DFT results

hydroxylated α-Al$_{2}$O$_{3}$(0001), with 15.3 bridging OH per nm², reaction O-H* + O-Zr(NEtMe)3* → (O)2Zr(NEtMe)2* + HNEtMe (later ligand exchange; following O-H* + Zr(NEtMe)4 → O-Zr(NEtMe)3* + HNEtMe; the grafted Zr is bonded to one O and two OH of the surface), lateral cell size 1.37 nm²
functional: r²SCAN+rVV10
zero-point energy correction to the activation energy: -0.09 eV
zero-point energy correction to ΔE, products separated: 0.03 eV

α-quartz SiO2(0001) with 9.7 F per nm², etch step (*O)SiF3 + CH3F(g) → *OCH3 + SiF4(g) (CH3F breaking the last Si-O back bond; once the site has reacted with 1 HF), 1.44 nm² cell
functional: r²SCAN+rVV10
remark: other bonds change too; the saddle covers only a later part of the step
zero-point energy term ΔZPE in the reaction barrier from the adsorbed state: -0.02 eV
ZPE(TS) − ZPE(separated reactants): 0.01 eV

unpassivated Al(111) surface, reaction Ti(NMe2)3* → Ti(NMe2)2* + NMe2* (further dissociation; following Ti(NMe2)4 → Ti(NMe2)3* + NMe2*; the grafted Ti is bonded to three Al of the surface), lateral cell area of 1.10 nm²
functional: r²SCAN+rVV10
remark: a structure isn't fully relaxed
ZPE correction to the barrier: 0.00 eV
zero-point vibrational energy (ZPVE) correction to the reaction energy: 0.00 eV

H-saturated Si(100)-2×1 (two H per dimer, one on each Si), reaction Si-H* + AlMe3 → Si-Me* + AlHMe2 (ligand's swap with surface hydrogen), lateral cell size 1.18 nm²
functional: r²SCAN+rVV10
vibrational zero-point contribution to the energy barrier from the adsorbed state: 0.04 eV
zero-point energy of the transition state relative to that of the isolated reactants: 0.08 eV
ΔE$_{ZPE}$ for reactant adsorption before reaction: 0.04 eV
change in zero-point energy from isolated reactants to isolated products: -0.01 eV